Calculated properties

* monoclinic hafnium oxide, Os substitutional on Hf (Os_Hf), net spin moment: 2 μB for charge 0, 1 μB for charge -1: HISS (remark: the host also self-traps holes; such values missed their lab check) E_em for hole capture at q = -1 (vertical, if radiative) 3.15 eV, vertical optical transition energy for hole ionization at q = 0 5.01 eV
* diamond cubic silicon, substitutional Cu (Cu_Si), net spin moment: 1 μB for charge 0, 0 μB for charge -1: HISS (remark: the spin is unsure; a lower electronic state was found; such values missed their lab check) vertical emission energy for recombination of a conduction band electron with the defect in charge state 0 0.28 eV, vertical absorption energy for exciting an electron from the defect at charge -1 to the conduction band 0.97 eV, E_em for hole capture at q = -1 (vertical, if radiative) 0.45 eV, vertical optical transition energy for hole ionization at q = 0 1.14 eV